compound & case & functional & remark & enthalpy relative to the separated reactants at 298 K [kJ/mol] \\
\hline
an intermediate of the gas-phase ligand exchange MoO2I2 + AlH3 → MoH(O)2I + AlH2I & singlet, with both the old and the new bonds & r²SCAN-D4//ωB97X-D3(BJ) & not checked against measurements & -78.2 \\
the reactant complex of the gas-phase protolysis ScCl3 + CH3OH → Sc(CH3O)Cl2 + HCl & singlet & r²SCAN-D4//ωB97X-D3(BJ) & not checked against measurements & -135.3 \\
reactant-side complex in the vapor-phase reaction between Si(CH$_{3}$)$_{3}$(OCH$_{3}$) and Si(OH)(OSiH$_{3}$)$_{3}$ (product Si(CH$_{3}$)$_{3}$(OSi(OSiH$_{3}$)$_{3}$), byproduct CH$_{3}$OH) & singlet; second reactant: a molecular model of a lone silanol; surface modeled: silica & PW6B95-D3(BJ)//ωB97X-D3(BJ) & not checked against measurements & -43.7 \\
pre-reaction complex of the gas-phase insertion NbBr$_{5}$ + SiCl$_{2}$ → Nb(SiBrCl$_{2}$)Br$_{4}$ & calculated as a singlet & PW6B95-D3(BJ)//ωB97X-D3(BJ) & not checked against measurements & -74.2 \\
the reactant complex of the gas-phase ligand exchange AlH(CH3)2 + AlI3 → AlH(CH3)I + Al(CH3)I2 & singlet & PBE0-D3(BJ)//ωB97X-D3(BJ) & not checked against measurements & -146.4 \\
reactant complex of the gas-phase reaction Ru(C2H5)Cp(CO) + B(OH)(OSiH3)2 → RuH(OB(OSiH3)2)(C2H5)Cp(CO) & singlet; second reactant: a molecular model of boron's hydroxyl; surface modeled: silica & PBE0-D3(BJ)//ωB97X-D3(BJ) & not checked against measurements & -32.4 \\
an intermediate of the gas-phase ligand exchange WBr5 + BH3 → WHBr4 + BH2Br & doublet, with both the old and the new bonds & r²SCAN-D4//ωB97X-D3(BJ) & not checked against measurements; strong spin-orbit coupling is left out & -85.3 \\
encounter complex for gas-phase formation of Ti(N(CH$_{3}$)$_{2}$)Cl$_{3}$ and SiH$_{3}$Cl from TiCl$_{4}$ and SiH$_{3}$N(CH$_{3}$)$_{2}$ by ligand exchange & calculated as a singlet & r²SCAN-D4//ωB97X-D3(BJ) & not checked against measurements & -38.1 \\
product complex of the gas-phase protolysis RhCp(CO)2 + CH3OH → Rh(CH3O)(CO)2 + CpH & calculated as a singlet & PBE0-D3(BJ)//ωB97X-D3(BJ) & not checked against measurements & 77.4 \\
the reactant complex of the gas-phase protolysis AlCl3 + CH3OH → Al(CH3O)Cl2 + HCl & singlet & r²SCAN-D4//ωB97X-D3(BJ) & not checked against measurements & -131.7 \\
CH$_{3}$C(O)OH···Si(O)(OSiH$_{3}$)$_{3}$ reactant complex on the gas-phase pathway to CH$_{2}$C(O)OH + Si(OH)(OSiH$_{3}$)$_{3}$ & doublet; second reactant: a molecular model of a non-bridging oxygen, which is an Si-O radical; surface modeled: silica & ωB97M-V//ωB97X-D3(BJ) & not checked against measurements & -55.2 \\
reactant complex of the gas-phase ligand exchange Mo(CH2CHCH2)Cp(CO)2 + Zn(C2H5)2 → Mo(C2H5)Cp(CO)2 + Zn(CH2CHCH2)(C2H5) & calculated as a singlet & PW6B95-D3(BJ)//ωB97X-D3(BJ) & not checked against measurements & 18.7 \\
reactant complex of the gas-phase reaction Ru(tmm)(CO)2 + Si(OH)3(Si(OH)3) → Ru(Si(OH)3)2(tmm)(CO)2 & singlet; second reactant: a molecular model of an oxygen vacancy, which is an Si-Si bond; surface modeled: silica; tmm: trimethylenemethane & r²SCAN-D4//ωB97X-D3(BJ) & not checked against measurements & -93.4 \\
product complex of the gas-phase reaction Hf(CH3O)(MeCp)2(CH3) + cyclo[NHSiH2NHSiH2] → Hf(cyclo[NSiH2NHSiH2])(MeCp)2(CH3) + CH3OH & singlet; second reactant: a molecular model of a silazane ring of two Si; surface modeled: silicon nitride & r²SCAN-D4//ωB97X-D3(BJ) & not checked against measurements; a structure keeps a stray imaginary mode & 7.4 \\
the reactant complex of the gas-phase reaction MoOF4 + Si(NH2)(OSiH3)3 → Mo(OSi(OSiH3)3)(NH2)F4 & singlet; second reactant: a molecular model of an amino group on oxide; surface modeled: silicon oxynitride & PW6B95-D3(BJ)//ωB97X-D3(BJ) & not checked against measurements & -58.0 \\
product complex of the gas-phase protolysis CoCp2 + HCl → CoCpCl + CpH & doublet spin state & ωB97M-V//ωB97X-D3(BJ) & not checked against measurements & -25.7 \\
reactant-side complex (gas-phase ligand exchange, WCl$_{6}$ + AlI$_{3}$ → WCl$_{5}$I + AlClI$_{2}$) & calculated as a singlet & r²SCAN-D4//ωB97X-D3(BJ) & not checked against measurements & -49.8 \\
reactant complex of the gas-phase reaction Ru(C2H5)Cp(CO) + SiH3NHSiH3 → RuH(N(SiH3)2)(C2H5)Cp(CO) & singlet; second reactant: a molecular model of an imide bridge; surface modeled: silicon nitride & PW6B95-D3(BJ)//ωB97X-D3(BJ) & not checked against measurements & -34.9 \\
the reactant complex of the gas-phase insertion Si(CH3)3(N(CH3)2) + SiCl2 → CH3N(CH3)Si(CH3)2SiCl2CH3 & singlet & PBE0-D3(BJ)//ωB97X-D3(BJ) & not checked against measurements & -103.9 \\
pre-reaction complex of the gas-phase oxidative addition Co(CH$_{2}$CHCH$_{2}$)(CO)$_{2}$ + Si$_{2}$H$_{6}$ → Co(CH$_{2}$CHCH$_{2}$)(SiH$_{3}$)$_{2}$(CO)$_{2}$ & calculated as a singlet & r²SCAN-D4//ωB97X-D3(BJ) & not checked against measurements & -48.9 \\
product complex of the gas-phase silylation Co(tmeda)Cl2 + SiH4 → Co(tmeda)(SiH3)Cl + HCl & quartet; tmeda: tetramethylethylenediamine & PW6B95-D3(BJ)//ωB97X-D3(BJ) & not checked against measurements & 117.1 \\
the reactant complex of the gas-phase reaction HfCp2Cl2 + Si(OH)3(Si(OH)3) → Hf(Si(OH)3)Cp2Cl + SiCl(OH)3 & singlet; second reactant: a molecular model of an oxygen vacancy, which is an Si-Si bond; surface modeled: silica & ωB97M-V//ωB97X-D3(BJ) & not checked against measurements & -46.3 \\
intermediate in the gas-phase exchange of ligands between TiF$_{4}$ and AlH(CH$_{3}$)$_{2}$ to give TiHF$_{3}$ and Al(CH$_{3}$)$_{2}$F & spin singlet, original and newly formed bonds coexisting & PW6B95-D3(BJ)//ωB97X-D3(BJ) & not checked against measurements & -100.4 \\
intermediate of the gas-phase ligand exchange Ir(C2H4)2Cp + AlCl3 → Ir(C2H4)2Cl + AlCpCl2 & spin singlet, original and newly formed bonds coexisting & PBE0-D3(BJ)//ωB97X-D3(BJ) & not checked against measurements & -9.3 \\